DFT-PBEsol gives CaLaAg2O4 [P4/mmm] a D_calc of 6.76 g/cm3, a ΔE vs. competing phases of 207 meV per atom and a density of states at the Fermi energy of 0.12 per eV per atom. DFT-r2SCAN predicts that ZnPtS2 [P42/mmc] has a D_calc of 7.00 g/cm3 and a ΔE vs. competing phases of 97 meV per atom.